First-principles data

We ran v2-sregTM on the (110) surface of Zr4CN in I4_1md (8.1 Å thick film) and found that its work function is 3.2 eV.
When the (110) surface of NpCl4 (neptunium tetrachloride) in I4_1/amd (14.5 Å thick film) is calculated with PBEsol (remark: doubtful), the work function is 6.3 eV.
We ran r2SCAN on a (11-20) film of BaSrCu2Si2 (about 8 Å thick, with Cs for the outermost Ba) and found that its work function is 2.8 eV.
We ran r²SCAN+rVV10 on the (010) surface of MnFe3Co2 in Cmmm (11.9 Å film) and found that its work function is 4.9 eV.
We ran PBEsol on the (110) surface of NiMoNb2 in P4/mmm (9.1 Å thick film) and found that its work function is 4.6 eV.
When the (11-20) surface of PdMgSrBa in R3m (6.9 Å thick film) is calculated with r²SCAN+SOC, the work function is 2.7 eV.
When the (11-20) surface of Y4SnC2Bi in P-6m2 (9.0 Å thick film) is calculated with HSE06, the work function is 2.6 eV.
We ran optB88-vdW on the (100) surface of Pd8As2P in C2/m (6.7 Å film) and found that its work function is 4.8 eV.
We ran r²SCAN+rVV10 on the (10-10) surface of ZnCu3Ca2 in P6_3/mmc (13.8 Å thick film) and found that its work function is 2.6 eV.
When the (110) surface of MgRh2Al in P4/mmm (10.6 Å film) is calculated with vdW-DF3-opt1, the work function is 4.6 eV.
We ran r2SCAN on the (11-20) surface of Zr4GeC2As in P-6m2 (5.0 Å thick film) and found that its work function is 3.5 eV.
When the (001) surface of BiPdMg4 in C2/c (10.5 Å thick film) is calculated with r²SCAN+SOC, the work function is 3.6 eV.